DFT results

compound	case	theory	remark	A(⁵¹V) principal value (smallest in magnitude) [MHz]	A(⁵¹V) principal value (second largest in magnitude) [MHz]	largest-magnitude principal value of the ⁵¹V hyperfine tensor [MHz]	core-polarization contribution to the isotropic ⁵¹V hyperfine coupling constant [MHz]
4H-CSi	vanadium substitutional on Si neighboring a B substitutional on C, 4H polytype, charge -1, spin 1/2, on the quasi-cubic site of C and the quasi-cubic site of Si, about Cs symmetry, nucleus: V with 3 C at 1.97 to 1.98 Å and 1 B at 2.00 Å, part of the defect and with the most spin	hybrid DFT (HSE06)	transition-metal guests' couplings missed their lab check; a mean over unlike nuclei or directions; sensitive to the k-mesh; the orbital term is left out, and may be large	28.6	28.7	-229	-249